Computed values

hexagonal Y3RhIn3Sn2 (P-62m); DFT (r2SCAN); resistivity–mean free path product along the worst axis 35.1 ×10⁻¹⁶ Ω m²
triclinic CsPaH2Br8 (P-1); r²SCAN+rVV10; average volume of cesium atoms by Bader partitioning 39.2 Å3; average volume of protactinium atoms by Bader partitioning 18.8 Å3; average volume of hydrogen atoms by Bader partitioning 5.4 Å3; average volume of bromine atoms by Bader partitioning 38.2 Å3
rhombohedral Rb3Ce3NpS8 (R-3m); r²SCAN+rVV10; total magnetic moment per atom 0.40 Bohr magnetons per atom
tetragonal Ba2NdCu2NbO8 (P4/mmm); r²SCAN+U (remark: 4f levels left out); calculated direct band gap 1.64 eV